Mn5Ni [P-62m] | MEAM (force field) | frequency of the lowest Γ-point optical mode (negative values denote imaginary frequencies): 127.9 cm^-1
CaCu3B2 [P6/mmm] | MS-PBEl | volume per atom: 12.1 Å^3/atom
Zr3Ga5 [Pmmm] | DFT-PBEsol | formation enthalpy: -0.60 eV atom⁻¹
Cu2Ti4SbP5 [Fmm2] | DFT-PBEsol | density of electronic states g(E) within roughly 0.4 eV on either side of the Fermi level: 0.597 states/eV per atom | highest Γ-point phonon frequency of the simulation cell: 355.4 cm^-1
pseudocubic Si3P4 [P-43m], +1.5% biaxial strain in the (110) plane, other dimensions held | DFT (LDA) | theoretical bandgap: 0.29 eV
Nb5Cr [Cmmm] | DFT (LDA) | density of electronic states g(E) within roughly 0.4 eV on either side of the Fermi level: 1.263 states/eV per atom
MgCd2Se3 [Cmc21], biaxially strained by +1% in the (001) plane | DFT-PBEsol | volume per atom: 27.7 Å^3/atom
L12 CrNi3 | DFT-PBEsol | volume per atom: 10.7 Å^3/atom
Zr2NbRh [P4/mmm] | r²SCAN-L | theoretical bandgap: 0.00 eV
Co5PtCu6 [P-62m] | DFT-PBEsol | bulk modulus K: 197 GPa
Zn2Sb2O7 [C2/c] | DFT-r2SCAN | average electron effective mass: 0.29 m_0
HfAl7 [Fm-3m], with the lattice vectors of HfGa7 | DFT-PBEsol | total EPC strength λ: 0.640 | electron MFP at room temperature: 6.333 nm
Sc2SSe2 [R-3m] | rVV10 | average electron effective mass: 0.57 m_0
PdAl [P213], biaxially strained by +1% in the (001) plane | DFT-r2SCAN | volumetric mass density: 7.610 g/cm³ | average distance from each atom to its closest neighbor: 2.564 Å | d_min(Al–first shell): 2.564 Å | longest Al bond length in the first coordination shell: 2.674 Å | εzz (z normal to the (001) plane): -0.839 %; vs observed: unstrained PdAl (rhombohedral, R-3): density 7.75 g/cm³ (298 K, X-ray density, X-ray diffraction)
LaPdGe2Si [I4mm] | HISS (remark: without LO-TO splitting) | top zone-centre optical mode: 334 cm^-1
LaZnAs [P3m1] | DFT-PBEsol | volume per atom: 22.0 Å^3/atom